First-principles data

Formula	Space group	Case	Theory	Remark	Result
cubic ordered Si₀.₅Ge₀.₅	F4̄3m, no. 216	recoiling Si atom, 22.6 eV PKA bonded to 4 Ge, 144-atom supercell, 0 K, recoil along [1 1 0.17], 28° from the direction to a bonded neighbor, impact parameter 0.5 Å relative to the Si atom 3.9 Å ahead, single trajectory	RPBE on r2SCAN geometries	not checked against measurements	stored energy of the relaxed damage 2.60 eV
N₄Si₃	-	recoiling Si atom, β-Si₃N₄ phase, one run, 74 eV primary knock-on atom with 4 bonds to N, 182 atoms, T = 0 K, initial velocity tilted ~3° from [1̄010] and at 55° to one of its bond vectors, aimed 0.9 Å off the N atom 3.2 Å ahead	r²SCAN	not checked against measurements	stored energy of the relaxed damage 16.95 eV
hexagonal CSi	P6₃mc, no. 186	recoiling Si atom, 4H structure, one of the nonequivalent lattice sites, 4-fold coordinated by C, 192-atom simulation cell, T = 0 K, initial velocity along [0.83 -1 0.17 -0.06] at 51° to a nearest-neighbor direction, aimed 0.6 Å wide of the C atom 3.6 Å ahead	r2SCAN molecular dynamics	not checked against measurements	excess energy of the relaxed damaged cell over the undamaged cell following a recoil of 51.4 eV 10.58 eV
cubic GaAs (gallium arsenide)	F4̄3m, no. 216	recoiling As atom, single 11.9 eV recoil event, 4 Ga nearest neighbours, 144-atom supercell at 0 K, initial velocity ~3° from [111] and 68° from the vector to one of those neighbours, aimed to miss the Ga atom 4.2 Å ahead by 2.1 Å	HSE06 on r2SCAN geometries	not checked against measurements	stored energy of the relaxed damage 6.90 eV
cubic Ge	Fd3̄m, no. 227	recoiling Ge atom, coordination 4 Ge, 144-atom box, 0 K, recoil angle ≈3° to [111] and 3° to a PKA-to-neighbor bond vector, impact parameter b = 0.1 Å for Ge 2.5 Å ahead	r2SCAN molecular dynamics	not checked against measurements	excess energy of the relaxed damaged cell over the undamaged cell following a recoil of 11.9 eV 6.00 eV
AlN	P63mc	recoiling N atom, wurtzite structure, bonded to 4 Al, 192-atom cell at 0 K, kicked about 3° off [10-10], 59° from pointing at a bonded neighbour, on a line that passes 0.5 Å from the Al atom 3.6 Å ahead, one trajectory after a recoil of 15.7 eV	PBEsol on r2SCAN geometries	not checked against measurements	stored energy of the relaxed damage 8.67 eV
HfO2	-	recoiling O atom, monoclinic baddeleyite structure, axes a < b < c, β = 99°, bonded to 4 Hf, 192-atom cell at 0 K, kicked about 3° off [010], 48° from pointing at a bonded neighbour, on a line that passes 0.4 Å from the O atom 2.7 Å ahead, one trajectory after a recoil of 24.8 eV	PBEsol on r2SCAN geometries	not checked against measurements	stored energy of the relaxed damage 4.74 eV
MgO	Fm-3m	recoiling Mg atom, bonded to 6 O, 184-atom cell at 0 K, kicked about 3° off [211], 37° from pointing at a bonded neighbour, on a line that passes 1.1 Å from the O atom 3.5 Å ahead	r2SCAN molecular dynamics	not checked against measurements	excess energy of the relaxed damaged cell over the undamaged cell following a recoil of 56.3 eV 10.05 eV; excess energy of the relaxed damaged cell over the undamaged cell following a recoil of 61.6 eV 18.71 eV
C	Fd-3m	recoiling C atom, bonded to 4 C, 184-atom cell at 0 K, kicked along [-1 -0.48 0.9], 16° from pointing at a bonded neighbour, on a line that passes 0.4 Å from the C atom 1.5 Å ahead, one trajectory after a recoil of 56.3 eV	PBEsol on r2SCAN geometries	not checked against measurements; run without spin, though a magnetic state lies lower	stored energy of the relaxed damage 15.77 eV
N₂OSi₂	-	recoiling O atom, sinoite-type, a > b > c, coordinated by 2 Si, 200-atom cell, T = 0 K, initial velocity along [0.31 -1 -0.4], 80° from a bond vector toward a neighbor, aimed to miss the N atom 4.1 Å ahead by 0.8 Å, one run at a recoil energy of 13.1 eV	r²SCAN	not checked against measurements	stored energy of the relaxed damage 7.38 eV
SiO2	-	recoiling Si atom, α-quartz structure, bonded to 4 O, 180-atom cell at 0 K, kicked about 3° off the line of one of its bonds, towards that neighbour, 3° from pointing at a bonded neighbour, 109° from the c axis, on a line that passes 0.1 Å from the O atom 1.6 Å ahead, one trajectory after a recoil of 29.7 eV	RPBE on r2SCAN geometries	not checked against measurements	stored energy of the relaxed damage 9.13 eV
Al₂O₃ (aluminum oxide)	-	recoiling Al atom, corundum structure, PKA coordinated by 6 O, 190-atom supercell, T = 0 K, recoil toward a neighbor about 3° off that bond axis, 3° from the direction to a bonded neighbor, 115° from the c axis, impact parameter 0.1 Å with the O atom 1.9 Å ahead	r2SCAN molecular dynamics	not checked against measurements	excess energy of the relaxed damaged cell over the undamaged cell following a recoil of 39.1 eV 11.47 eV; excess energy of the relaxed damaged cell over the undamaged cell following a recoil of 42.8 eV 11.45 eV
WS₂ (tungsten sulfide)	-	recoiling S atom, 2H polytype, bonded to 3 W, 150-atom cell at 0 K, at r2SCAN+rVV10's lattice, kicked about 3° off the line of one of its bonds, away from that neighbour, 98° from pointing at a bonded neighbour, 133° from the c axis, on a line that passes 0.3 Å from the S atom 4.8 Å ahead	r2SCAN molecular dynamics	not checked against measurements	excess energy of the relaxed damaged cell over the undamaged cell following a recoil of 9.95 eV 6.53 eV
MoS₂ (molybdenum sulfide)	-	recoiling S atom, 2H structure, 3-fold Mo coordination, 150 atoms per simulation cell, 0 K, r2SCAN+rVV10 lattice, initial velocity ≈3° from [0001̄] and 128° from one of the atom's outgoing bond vectors, along a line missing the Mo 4.7 Å ahead by 0.2 Å, single 8.29 eV recoil event	HSE06 on r2SCAN geometries	not checked against measurements	stored energy of the relaxed damage 6.07 eV